Compound, Case, Functional, Remark, Result
Ti impurity at the Σ9 (114)[1-10] symmetric tilt grain boundary in body-centered cubic Mo, "substituting for Mo 3.6 Å from the boundary plane, one solute atom per 0.84 nm²", r2SCAN, this method missed its lab check, segregation energy from a substitutional site in bulk Mo (negative if bound) 0.18 eV
Pt at the Mo(001)/TiN(001) coincidence interface, "one solute atom per 0.79 nm², matched at 8:9 surface cells, rotated by 45°, TiN strained by -0.7% and -0.7%", r2SCAN, "not checked against measurements; an idealized interface, with no sites tried inside the TiN", segregation energy from a substitutional site in bulk Mo (negative if bound) (most stable site) -2.87 eV
Mn at the Mo(110)/TaN(0001) coincidence interface with Ta-terminated WC-type TaN, "one solute atom per 1.05 nm², matched at 15:14 surface cells, rotated by 0.4°, TaN strained by 1.4% and -0.7%", RPBE, "not checked against measurements; an idealized interface, with no sites tried inside the TaN", segregation energy from a substitutional site in bulk Mo (negative if bound) (most stable site) -0.13 eV
S at the coincidence interface of Mo(110) with O-terminated α-quartz SiO2(0001), "one solute atom per 1.19 nm², matched at 17:6 surface cells, rotated by 4.7°, SiO2 strained by -0.9% and -4.3%", r2SCAN, "not checked against measurements; an idealized interface, with no sites tried inside the SiO2; the partner has distorted", segregation energy from a substitutional site in bulk Mo (negative if bound) (most stable site) -2.63 eV
"interfacial Ru in the Mo(110)/Al2O3(0001) coincidence interface (alpha polymorph of Al2O3, Al-terminated)", "one solute atom per 0.77 nm², matched at 11:4 surface cells, rotated by 7.1°, Al2O3 strained by 2.4% and -3.9%", RPBE, "not checked against measurements; an idealized interface, with no sites tried inside the Al2O3; the cell's two interfaces act on each other across the thin layer", segregation energy from a substitutional site in bulk Mo (negative if bound) (most stable site) -0.82 eV